Simulation summary

Q: What does PBEsol on HSE06 geometries give for N replacing O in alpha-quartz germania (charge +1, spin 1, about C1 symmetry, nucleus: Ge with 3 O at 1.71 to 1.72 Å and 1 N at 1.95 Å, 1.95 Å from the atom with the most spin) (remark: a lower, rearranged state exists)?
A: The ⁷³Ge quadrupolar coupling constant is -51.9 MHz and the local spin population from Voronoi analysis is -0.005 electrons.